monoclinic HfO₂, N-for-O substitution adjacent to a Mg-for-Hf substitution, charge +2, at a 3-fold site of O, C1 symmetry, local vibrational mode: the 2nd highest of 2, an asymmetric O-N-O stretch by r²SCAN (remark: its lab check passed, but had no case like this) => isotopic shift in harmonic frequency on replacing the defect's ¹⁴N with ¹⁵N -15.9 cm-1, ¹⁶O → ¹⁸O isotope shift of the harmonic frequency for an O atom 1.38 Å from the defect N atom -15.9 cm-1
diamond cubic Si [Fd-3m], H interstitial defect adjacent to a C interstitial defect, charge -1, C1 symmetry, local vibrational mode: the 5th highest of 6 by r²SCAN => harmonic isotopic shift Δν relative to ¹²C on ¹³C labeling of the defect's C atom -19.2 cm-1, Δω_harm (²⁸Si→³⁰Si, one Si at 1.88 Å from defect C) -4.0 cm-1
sapphire (Al₂O₃), H interstitial defect adjacent to a Mg-for-Al substitution, charge 0, C1 symmetry, local vibrational mode: the 3rd highest of 3, a bend or wag of H across its bond to O by r²SCAN => ¹⁶O → ¹⁸O isotope shift of the harmonic frequency for an O atom 1.00 Å from the defect H atom -4.5 cm-1
4H-SiC, F-for-C substitution adjacent to C on the Si site, 4H polytype, charge 0, Cs symmetry, local vibrational mode: the only one, mostly of atoms other than the defect's C and F, in a phonon gap by r²SCAN (remark: its lab check passed, but had no case like this) => harmonic isotopic shift Δν relative to ¹²C on ¹³C labeling of the defect's C atom -1.0 cm-1
wurtzite GaN [P63mc], Ge on Ga's site next to O on N's site, charge 0, Cs symmetry, local vibrational mode: the only one, in a phonon gap by r²SCAN (remark: its lab check passed, but had no case like this) => harmonic ¹⁶O → ¹⁸O isotope shift for the defect O atom -3.2 cm-1
β-Si3N4 [P63/m], C on Si's site next to O on N's site, charge -1, C1 symmetry, local vibrational mode: the 2nd highest of 2, mainly a stretch of Si-C, in a phonon gap by r²SCAN (remark: its lab check passed, but had no case like this; may lie within the host's longitudinal optical band) => harmonic isotopic shift Δν relative to ¹²C on ¹³C labeling of the defect's C atom -4.8 cm-1
alpha-quartz SiO₂ [P3₂21], N interstitial defect, charge 0, C1 symmetry, local vibrational mode: the only one, mainly a stretch of O-N by r²SCAN (remark: its lab check passed, but had no case like this; may lie within the host's longitudinal optical band) => isotopic shift in harmonic frequency on replacing the defect's ¹⁴N with ¹⁵N -22.5 cm-1, ¹⁶O → ¹⁸O isotope shift of the harmonic frequency for an O atom 1.32 Å from the defect N atom -32.8 cm-1
baddeleyite (ZrO₂), H interstitial defect adjacent to an Y-for-Zr substitution, charge 0, C1 symmetry, local vibrational mode: the 2nd highest of 2, a bend or wag of H across its bond to O by r²SCAN => ¹⁶O → ¹⁸O isotope shift of the harmonic frequency for an O atom 0.97 Å from the defect H atom -3.2 cm-1